Computed values

| crystal | symmetry | case | method | remark | result | measured |
|---|---|---|---|---|---|---|
| A15 Cr3Si | - | neutral chromium on the silicon site (CrSi), 32-atom supercell, Si-rich conditions | DFT (LDA) | doubtful: it includes the strain energy of another functional's geometry | defect formation energy 2.8 eV | - |
| α-quartz SiO2(0001) slab | P3121 | 12.7 Å thin film | RPBE+D3 | doubtful: it includes the strain energy of another functional's geometry | E_surf 2.2 J/m2 | SiO2 (quartz, P3121): mean surface energy = 0.78 J/m² (powder) |
| Sn2NiAg(10-10) slab | P-3m1 | 7.2 Å thin film | DFT (LDA) | - | E_surf 1.3 J/m2 | - |
| AuAg | - | (11-20) film, about 9 Å thick ({110} on the underlying cubic axes), with Cd for the outermost Ag | DFT-PBEsol | - | workfunction 4.3 eV | - |
| WSiC2(11-20) slab | R3m | 9.3 Å thin film | DFT-PBE | - | E_surf 1.9 J/m2 | - |
| In3GaSe3S | P3m1 | Cd substituting for In (site 1 of 3), under +3% of biaxial strain in the (0001) plane (on the ordered crystal's own axes), 1 in 12 | PBE+D3(BJ) | doubtful | total spin magnetic moment of the cell 0.202 μB; maximum local spin moment 0.015 μB | - |
| NiCo3Si8 | Cmmm | neutral missing cobalt atom (VCo) (site 1 of 2), 24 atoms per supercell | DFT-r2SCAN | - | density of states N(E) averaged over approximately EF ± 0.4 eV 0.242 states/eV per atom | - |
| BiInNi2 | Pmn21 | - | vdW-DF-cx | - | theoretical band gap Eg 0.0 eV | - |
| GeSi5 | Pm | - | DFT-PBEsol | - | unit-cell parameter a 6.706 Å; lattice parameter b 3.876 Å; cell length c 9.485 Å; interaxial angle β in the conventional cell 90.03 degrees | - |
| KCs | Pm-3m | - | WC | doubtful: the pseudopotential, basis or grid may have caused an error | density of states N(E) averaged over approximately EF ± 0.4 eV 0.714 states/eV per atom; ΔE_mix vs. Im-3m Cs and Im-3m K -20.28 meV per atom | - |
| Cd | - | (001) film, about 11 Å thick, with Zn for the outermost Cd | optB86b-vdW | - | workfunction 4.4 eV | - |
| Ge3SiO8 | P2/m | - | DFT-PBE | - | bulk modulus B0 218 GPa | - |
| TcCo | P4/mmm | - | rSCAN | - | out-of-plane (c-axis) ρλ product 6.197 10⁻¹⁶ Ω m² | - |
| NiCoSi4 | P4/mmm | gallium-for-cobalt substitution (GaCo), 1 of 4 replaced | DFT-PBE | - | ΔE_sub 3.8 eV | - |
| AlInAs2 | P-3m1 | - | DFT-r2SCAN | - | atomic volume 21 Å3/atom | - |
| Nb4AsP3 | C2 | - | r²SCAN+D3(BJ) | - | density of states N(E) averaged over approximately EF ± 0.4 eV 0.231 states/eV per atom | - |
| HfZr3O8 | Amm2 | Nb substituting for Zr (site 2 of 2), 1 in 6 | mBJ | - | total spin magnetic moment of the cell 1 μB; maximum local spin moment 0.905 μB | - |
| rock salt LuS(001) slab | Fm-3m | 5.3 Å thin film | DFT-PBEsol | - | workfunction 2.7 eV | - |
| Zn2Hg4S3Te3 | Pm | - | Stillinger-Weber (force field) | - | bulk modulus B0 61 GPa | - |
| C2Si | P3m1 | (11-20) surface, 4.4 Å film | MACE-MPA-0 (machine-learned potential) | - | E_surf 1.4 J/m2 | - |
| InAl3N4 | P3m1 | - | PET-MAD-S 1.6 (machine-learned potential) | - | atomic volume 12 Å3/atom | - |
| Ge4SSe2Te | Pm | arsenic-for-selenium substitution (AsSe) (site 1 of 2), 1 of 8 replaced | r²SCAN+rVV10 | doubtful: it includes the strain energy of another functional's geometry | ΔE_sub 1.1 eV | - |
| Ti2Hf3N5 | R-3m | - | DFT-PBE | - | unit-cell parameter a 3.148 Å; cell length c 38.09 Å | - |
| rock-salt PbTe | Fm-3m | Se substituting for Te, 1 in 16 | SevenNet-l3i5 (machine-learned potential) | - | ΔE_sub -0.2 eV | - |
| PdCoFe2 | P4/mmm | - | EAM (force field) | - | bulk modulus B0 157 GPa | - |
| InCu2La | Fm-3m | platinum-for-copper substitution (PtCu), 1 of 16 replaced | PET-MAD-S 1.6 (machine-learned potential) | - | ΔE_sub -1.1 eV | - |
| K5Ba2Sb3 | I4/mmm | - | HSEsol | - | theoretical band gap Eg 1.1 eV | - |
| TiCoNiAl | P4mm | (110) surface, 4.1 Å film | DFT-PBEsol | - | mean nearest-neighbor separation 2.394 Å; separation of the film's two opposite outermost atomic planes 2.408 Å; minimum distance between any two atoms 2.335 Å | - |
| Ge2SSe | P21/m | - | r²SCAN+rVV10 | doubtful: it includes the strain energy of another functional's geometry | E_form -0.3 eV/atom | - |
| TiPbCl6 | R3 | sheet, 1 ML | rev-vdW-DF2 | doubtful | VBM depth below vacuum 7.7 eV | - |
| Si2CGe | R3m | - | PW91 | - | density of states N(E) averaged over approximately EF ± 0.2 eV 0.090 states/eV per atom | - |
| GaInSSe | R3m | sheet, 3-layer | PBE+D4 | doubtful | E_vac − E_CBM 4.9 eV | - |